We ran r2SCAN+rVV10 on an isolated Co adatom on Cu(100) covered with 0.25 ML of C (remark: the added element's arrangement is assumed) and found that its shortest distance to an C atom at the most stable adsorption site is 1.88 Å, its vertical distance above the outermost atom of the clean surface, at the minimum-energy site is 1.34 Å, its q_Bader at the most stable adsorption site is 0.46 e and its absolute value of the Hirshfeld-projected spin moment on the adatom, most stable site is 2.01 Bohr magnetons.
We ran r2SCAN+rVV10 on a single Cu adatom on Pt(111) with a quarter monolayer of C (remark: the program warned about an electronic state; the added element's arrangement is assumed) and found that its shortest distance to an C atom at the most stable adsorption site is 1.91 Å, its vertical distance above the outermost atom of the clean surface, at the minimum-energy site is 0.94 Å, its q_Bader at the most stable adsorption site is 0.54 e and its absolute value of the Hirshfeld-projected spin moment on the adatom, most stable site is 0.00 Bohr magnetons.
When an adsorbed Re monomer on graphene is calculated with r2SCAN+rVV10 (remark: functionals disagree on its spin), the shortest distance to an C atom at the most stable adsorption site is 3.40 Å, the vertical distance above the outermost atom of the clean surface, at the minimum-energy site is 3.24 Å, the q_Bader at the most stable adsorption site is 0.03 e and the absolute value of the Hirshfeld-projected spin moment on the adatom, most stable site is 4.94 Bohr magnetons.